amorphous HfO$_2$ with 6.7×10¹⁴ OH/cm², diethylzinc adsorbed on a full inhibitor layer of aniline (bound by aniline + OH* → C6H6N* + H2O; 4.2 per nm²), less one molecule per cell,, cell footprint 1.19 nm² / transition-state theory on rev-vdW-DF2//r2SCAN+rVV10 (remark: not checked against measurements; one patch of a glass that a learned potential made; with estimated vibrations) / Arrhenius E$_{des}$ for intact molecular desorption at 250 °C 0.45 eV / lg(k$_{des}$/s⁻¹), molecular desorption, T = 150 °C 11.6 / lg(k$_{des}$/s⁻¹), molecular desorption, T = 250 °C 12.7
bare Rh(111), HfCl4 adsorbed on a full inhibitor layer of (dimethylamino)trimethylsilane (bound by SiMe3(NMe2) → SiC5H14N* + ½ H2; 2.0 per nm²), less one molecule per cell,, 0.99 nm² cell / transition-state theory on optB88-vdW//r2SCAN+rVV10 (remark: not checked against measurements; its electronic state is in doubt; r2SCAN+rVV10's magnetism here may be an artefact; with estimated vibrations) / Arrhenius E$_{des}$ for intact molecular desorption at 250 °C 1.97 eV / lg(k$_{des}$/s⁻¹), molecular desorption, T = 150 °C -6.0 / lg(k$_{des}$/s⁻¹), molecular desorption, T = 250 °C -1.5 / lg(k$_{des}$/s⁻¹), molecular desorption, T = 350 °C 1.5
native-oxide model for ruthenium consisting of a disordered RuO$_2$ layer on Ru(0001) with 3.8 OH per square nanometre, MoO2Br2 adsorbed, cell footprint 1.57 nm² / transition-state theory on rev-vdW-DF2//r2SCAN+rVV10 (remark: not checked against measurements; includes a change of the surface's moments; its electronic state is in doubt; one patch of a glass that a learned potential made; the adsorbed molecule has a nearly broken bond) / Arrhenius E$_{des}$ for intact molecular desorption at 250 °C 1.57 eV / lg(k$_{des}$/s⁻¹), molecular desorption, T = 150 °C 0.0 / lg(k$_{des}$/s⁻¹), molecular desorption, T = 250 °C 3.6 / lg(k$_{des}$/s⁻¹), molecular desorption, T = 350 °C 6.0 / lg(k$_{des}$/s⁻¹), molecular desorption, T = 450 °C 7.7
amorphous Al2O3 with 7.2 OH per nm², GaCl3 adsorbed on a full inhibitor layer of aniline (bound by aniline + OH* → C6H6N* + H2O; 4.5 per nm²), less one molecule per cell,, 1.11 nm² cell / transition-state theory on rev-vdW-DF2//r2SCAN+rVV10 (remark: not checked against measurements; it binds more strongly between the inhibitors; one patch of a glass that a learned potential made; rates may be too high at low temperature; the slab has a lower form; with estimated vibrations) / Arrhenius E$_{des}$ for intact molecular desorption at 250 °C 1.03 eV / lg(k$_{des}$/s⁻¹), molecular desorption, T = 150 °C 6.2 / lg(k$_{des}$/s⁻¹), molecular desorption, T = 250 °C 8.6 / lg(k$_{des}$/s⁻¹), molecular desorption, T = 350 °C 10.1
methylated amorphous SiO2 (a model of SiOCH), with 2.8 Si-CH3 and 1.4 OH per nm², H2 adsorbed on a full inhibitor layer of butyltrihydroxysilane (bound by Si(nBu)(OH)3 → SiC4H11O3* + H*; 2.8 per nm²), 1.45 nm² cell / transition-state theory on rev-vdW-DF2//r2SCAN+rVV10 (remark: r2SCAN+rVV10 missed its lab check on layers' densities and losses; one patch of a glass that a learned potential made; the slab may have a lower form) / Arrhenius E$_{des}$ for intact molecular desorption at 250 °C 0.00 eV / lg(k$_{des}$/s⁻¹), molecular desorption, T = 150 °C 12.3 / lg(k$_{des}$/s⁻¹), molecular desorption, T = 250 °C 12.4 / lg(k$_{des}$/s⁻¹), molecular desorption, T = 350 °C 12.4 / lg(k$_{des}$/s⁻¹), molecular desorption, T = 450 °C 12.3
amorphous MoO3 with 4.1 OH per nm² (a model of molybdenum's native oxide), carrying the product of O-H* + Ru(EtCp)2 → O-Ru(EtCp)* + EtCpH, H2 adsorbed, cell footprint 1.46 nm² / transition-state theory on HSE06-D3(BJ)//r2SCAN+rVV10 (remark: not checked against measurements; one patch of a glass that a learned potential made; the reference surface relaxed to a lower form) / Arrhenius E$_{des}$ for intact molecular desorption at 250 °C 0.03 eV / lg(k$_{des}$/s⁻¹), molecular desorption, T = 150 °C 12.2 / lg(k$_{des}$/s⁻¹), molecular desorption, T = 250 °C 12.3 / lg(k$_{des}$/s⁻¹), molecular desorption, T = 350 °C 12.3 / lg(k$_{des}$/s⁻¹), molecular desorption, T = 450 °C 12.3
pristine Cu(111), HfCl4 adsorbed on a full inhibitor layer of isopropanol (bound by iPrOH → C3H7O* + ½ H2; 3.4 per nm²), less one molecule per cell,, cell footprint 1.48 nm² / transition-state theory on r2SCAN+rVV10 (remark: not checked against measurements; with estimated vibrations) / Arrhenius E$_{des}$ for intact molecular desorption at 250 °C 1.02 eV / log10 A (s⁻¹), molecular desorption, 250 °C 16.8 / lg(k$_{des}$/s⁻¹), molecular desorption, T = 150 °C 4.6 / lg(k$_{des}$/s⁻¹), molecular desorption, T = 250 °C 7.0 / lg(k$_{des}$/s⁻¹), molecular desorption, T = 350 °C 8.6
a-Si$_3$N$_4$ with an areal density of 4.3 per nm² for NH$_2$ and 4.3 per nm² for NH, tris(acetylacetonato)rhodium adsorbed, cell footprint 2.33 nm² / transition-state theory on HSE06-D3(BJ)//r2SCAN+rVV10 (remark: not checked against measurements; one patch of a glass that a learned potential made; the slab has a lower form) / Arrhenius E$_{des}$ for intact molecular desorption at 250 °C 1.11 eV / lg(k$_{des}$/s⁻¹), molecular desorption, T = 150 °C 6.0 / lg(k$_{des}$/s⁻¹), molecular desorption, T = 250 °C 8.6 / lg(k$_{des}$/s⁻¹), molecular desorption, T = 350 °C 10.3 / lg(k$_{des}$/s⁻¹), molecular desorption, T = 450 °C 11.5
pristine Ru(0001), bis(cyclopentadienyl)dimethylhafnium adsorbed on a full inhibitor layer of 3-hexyne (bound by hexyne → C6H9* + ½ H2; 3.2 per nm²), cell footprint 1.57 nm² / transition-state theory on r2SCAN+rVV10 (remark: not checked against measurements; with estimated vibrations) / Arrhenius E$_{des}$ for intact molecular desorption at 250 °C 0.57 eV / log10 A (s⁻¹), molecular desorption, 250 °C 17.8 / lg(k$_{des}$/s⁻¹), molecular desorption, T = 150 °C 11.0 / lg(k$_{des}$/s⁻¹), molecular desorption, T = 250 °C 12.3
clean TiC(100) surface, tetrakis(dimethylamido)hafnium adsorbed, cell footprint 1.21 nm² / transition-state theory on rev-vdW-DF2//r2SCAN+rVV10 (remark: not checked against measurements) / Arrhenius E$_{des}$ for intact molecular desorption at 250 °C 2.19 eV / lg(k$_{des}$/s⁻¹), molecular desorption, T = 150 °C -2.3 / lg(k$_{des}$/s⁻¹), molecular desorption, T = 250 °C 2.7 / lg(k$_{des}$/s⁻¹), molecular desorption, T = 350 °C 6.0 / lg(k$_{des}$/s⁻¹), molecular desorption, T = 450 °C 8.5
(OH + H)/Si(100)-(2×1) (1 OH and 1 H per dimer, all OH on the same side of the row), HfCl4 adsorbed on a full inhibitor layer of (dimethylamino)trimethylsilane (bound by SiMe3(NMe2) + H* → SiC3H9* + C2H7N; 3.4 per nm²), less one molecule per cell,, cell footprint 1.18 nm² / transition-state theory on rev-vdW-DF2//r2SCAN+rVV10 (remark: not checked against measurements; with estimated vibrations) / Arrhenius E$_{des}$ for intact molecular desorption at 250 °C 0.80 eV / lg(k$_{des}$/s⁻¹), molecular desorption, T = 150 °C 8.6 / lg(k$_{des}$/s⁻¹), molecular desorption, T = 250 °C 10.5 / lg(k$_{des}$/s⁻¹), molecular desorption, T = 350 °C 11.7
pristine Pt(111), tricarbonyl(trimethylenemethane)ruthenium adsorbed on a full inhibitor layer of 3-hexyne (bound by hexyne → C6H9* + ½ H2; 3.0 per nm²), cell footprint 1.67 nm² / transition-state theory on optB88-vdW//r2SCAN+rVV10 (remark: not checked against measurements; with estimated vibrations) / Arrhenius E$_{des}$ for intact molecular desorption at 250 °C 0.66 eV / lg(k$_{des}$/s⁻¹), molecular desorption, T = 150 °C 9.6 / lg(k$_{des}$/s⁻¹), molecular desorption, T = 250 °C 11.2 / lg(k$_{des}$/s⁻¹), molecular desorption, T = 350 °C 12.2
hydroxylated rutile SnO2(110), with 4.7 terminal OH and 4.7 bridging OH per nm², bis(cyclopentadienyl)ruthenium adsorbed, 1.29 nm² cell / transition-state theory on r2SCAN+rVV10 (remark: not checked against measurements; an electron probably moves on adsorption; sensitive to the slab's thickness) / Arrhenius E$_{des}$ for intact molecular desorption at 250 °C 0.59 eV / log10 A (s⁻¹), molecular desorption, 250 °C 16.4 / lg(k$_{des}$/s⁻¹), molecular desorption, T = 150 °C 9.4 / lg(k$_{des}$/s⁻¹), molecular desorption, T = 250 °C 10.7 / lg(k$_{des}$/s⁻¹), molecular desorption, T = 350 °C 11.6 / lg(k$_{des}$/s⁻¹), molecular desorption, T = 450 °C 12.2
pristine W(110), tetrakis(dimethylamido)hafnium adsorbed on a full inhibitor layer of diethyl disulfide (bound by Et2S2 → 2 C2H5S*; 2.7 per nm²), less one molecule per cell,, cell footprint 1.48 nm² / transition-state theory on optB88-vdW//r2SCAN+rVV10 (remark: not checked against measurements; with estimated vibrations) / Arrhenius E$_{des}$ for intact molecular desorption at 250 °C 1.02 eV / lg(k$_{des}$/s⁻¹), molecular desorption, T = 150 °C 6.9 / lg(k$_{des}$/s⁻¹), molecular desorption, T = 250 °C 9.3 / lg(k$_{des}$/s⁻¹), molecular desorption, T = 350 °C 10.8
distorted cubic TaN(100), bare, MoCl5 adsorbed on a full inhibitor layer of pyridine (bound by pyridine → C5H4N* + ½ H2; 5.2 per nm²), cell footprint 1.54 nm² / transition-state theory on optB88-vdW//r2SCAN+rVV10 (remark: not checked against measurements; each molecule is taken to wait as the bound ion; the adsorbed precursor is ionized, so this holds only at about one per cell; the ideal slab's distortion is peculiar to this cell; the reference layer relaxed to a lower form; with estimated vibrations) / Arrhenius E$_{des}$ for intact molecular desorption at 400 °C 2.16 eV / lg(k$_{des}$/s⁻¹), molecular desorption, T = 250 °C -4.0 / lg(k$_{des}$/s⁻¹), molecular desorption, T = 400 °C 0.7 / lg(k$_{des}$/s⁻¹), molecular desorption, T = 550 °C 3.6
Cu2O(100) with 5.6 bridging OH per nm² (a model of copper's native oxide), carrying the product of O-H* + MoO2(acac)2 → O-MoO2(acac)* + Hacac, H2 adsorbed, 1.43 nm² cell / transition-state theory on HSE06-D3(BJ)//r2SCAN+rVV10 (remark: not checked against measurements; the precursor's own reaction is doubtful) / Arrhenius E$_{des}$ for intact molecular desorption at 250 °C 0.04 eV / lg(k$_{des}$/s⁻¹), molecular desorption, T = 150 °C 12.7 / lg(k$_{des}$/s⁻¹), molecular desorption, T = 250 °C 12.8 / lg(k$_{des}$/s⁻¹), molecular desorption, T = 350 °C 12.9 / lg(k$_{des}$/s⁻¹), molecular desorption, T = 450 °C 12.9
amorphous WO$_3$ with 4.1 OH/nm² (model of the native oxide on W), tricarbonyl(1,3-cyclohexadiene)ruthenium adsorbed, cell footprint 1.46 nm² / transition-state theory on optB88-vdW//r2SCAN+rVV10 (remark: not checked against measurements; one patch of a glass that a learned potential made) / Arrhenius E$_{des}$ for intact molecular desorption at 250 °C 0.78 eV / lg(k$_{des}$/s⁻¹), molecular desorption, T = 150 °C 8.5 / lg(k$_{des}$/s⁻¹), molecular desorption, T = 250 °C 10.3 / lg(k$_{des}$/s⁻¹), molecular desorption, T = 350 °C 11.5 / lg(k$_{des}$/s⁻¹), molecular desorption, T = 450 °C 12.3
clean TiN(100) surface, bis(N,N'-diisopropylacetamidinato)manganese adsorbed on a full inhibitor layer of aniline (bound by aniline → C6H6N* + ½ H2; 4.5 per nm²), less one molecule per cell,, cell footprint 1.78 nm² / transition-state theory on r2SCAN+rVV10 (remark: not checked against measurements; with estimated vibrations) / Arrhenius E$_{des}$ for intact molecular desorption at 250 °C 0.81 eV / log10 A (s⁻¹), molecular desorption, 250 °C 20.7 / lg(k$_{des}$/s⁻¹), molecular desorption, T = 150 °C 11.1 / lg(k$_{des}$/s⁻¹), molecular desorption, T = 250 °C 12.9
bare NiSi(010), in the setting Pnma, whose b is the shortest axis, MoO2Cl2 adsorbed on a full inhibitor layer of aniline (bound by aniline → C6H6N* + H*; 2.7 per nm²), less one molecule per cell,, 1.13 nm² cell / transition-state theory on rev-vdW-DF2//r2SCAN+rVV10 (remark: not checked against measurements; the slab has a lower form; with estimated vibrations) / Arrhenius E$_{des}$ for intact molecular desorption at 400 °C 2.25 eV / lg(k$_{des}$/s⁻¹), molecular desorption, T = 250 °C -3.5 / lg(k$_{des}$/s⁻¹), molecular desorption, T = 400 °C 1.3 / lg(k$_{des}$/s⁻¹), molecular desorption, T = 550 °C 4.4
Mo(110), with half a layer of O in threefold hollows (2×1), MoO2Cl2 adsorbed on a full inhibitor layer of aniline (bound by aniline → C6H6N* + ½ H2; 3.9 per nm²), less one molecule per cell,, 1.82 nm² cell / transition-state theory on r2SCAN+rVV10 (remark: not checked against measurements; with estimated vibrations) / Arrhenius E$_{des}$ for intact molecular desorption at 400 °C 2.05 eV / log10 A (s⁻¹), molecular desorption, 400 °C 17.8 / lg(k$_{des}$/s⁻¹), molecular desorption, T = 250 °C -1.9 / lg(k$_{des}$/s⁻¹), molecular desorption, T = 400 °C 2.5 / lg(k$_{des}$/s⁻¹), molecular desorption, T = 550 °C 5.3
Si0.5Ge0.5(100), with OH on each dimer's Si and H on its Ge, on alternate sides of the row, HfCl4 adsorbed, 1.22 nm² cell / transition-state theory on optB88-vdW//r2SCAN+rVV10 (remark: not checked against measurements; one random arrangement of the alloy) / Arrhenius E$_{des}$ for intact molecular desorption at 250 °C 1.11 eV / lg(k$_{des}$/s⁻¹), molecular desorption, T = 150 °C 3.9 / lg(k$_{des}$/s⁻¹), molecular desorption, T = 250 °C 6.5 / lg(k$_{des}$/s⁻¹), molecular desorption, T = 350 °C 8.2 / lg(k$_{des}$/s⁻¹), molecular desorption, T = 450 °C 9.4
amorphous Si2N2O with 1.7 NH2, 3.4 OH and 3.4 NH per nm², bis(ethylcyclopentadienyl)ruthenium adsorbed on a full inhibitor layer of (dimethylamino)trimethylsilane (bound by SiMe3(NMe2) + H* → SiC3H9* + C2H7N; 2.5 per nm²), 1.18 nm² cell / transition-state theory on ωB97M-V//r2SCAN+rVV10 (remark: not checked against measurements; one patch of a glass that a learned potential made; the slab has a lower form; with estimated vibrations) / Arrhenius E$_{des}$ for intact molecular desorption at 250 °C 0.67 eV / lg(k$_{des}$/s⁻¹), molecular desorption, T = 150 °C 10.2 / lg(k$_{des}$/s⁻¹), molecular desorption, T = 250 °C 11.8 / lg(k$_{des}$/s⁻¹), molecular desorption, T = 350 °C 12.8
clean NiAl(110) surface, MoCl5 adsorbed on a full inhibitor layer of butanethiol (bound by BuSH → C4H9S* + ½ H2; 6.5 per nm²), cell footprint 0.92 nm² / transition-state theory on rev-vdW-DF2//r2SCAN+rVV10 (remark: not checked against measurements; the adsorbed precursor is ionized, so this holds only at about one per cell; with estimated vibrations) / Arrhenius E$_{des}$ for intact molecular desorption at 400 °C 0.90 eV / lg(k$_{des}$/s⁻¹), molecular desorption, T = 250 °C 8.2 / lg(k$_{des}$/s⁻¹), molecular desorption, T = 400 °C 10.1 / lg(k$_{des}$/s⁻¹), molecular desorption, T = 550 °C 11.3